Crystal & Symmetry & Method & Energy of formation [eV/atom] \\
\hline
Ca3Au2In & P4/mmm, No. 123 & r2SCAN & -0.73 \\
LuNpF6 & Pmn21 & r2SCAN & -4.27 \\